Task: estimate the HSE06 result for langasite-type Sr$_3$Al$_3$TaSi$_2$O$_{14}$.
Answer: calculated bandgap 6.45 eV

Task: estimate the derived from a search for surface states (r2SCAN+rVV10) result for MgZn$_2$BeTe$_4$ (I$\bar{4}$).
Answer: surface-to-bulk band gap ratio (semilocal DFT) 98 %

Q: What does r2SCAN+rVV10 give for Ge$_{15}$P$_8$Te$_3$Br (Pm$\bar{3}$n)?
A: The volume per atom is 20.6 Å³ per atom.

Q: What does r2SCAN give for the neutral V$_{Se}$ defect in Sr$_2$MgCdAs$_2$Se (P2/m)?
A: The change in total cell magnetization due to one vacancy is 0.00 μ_B.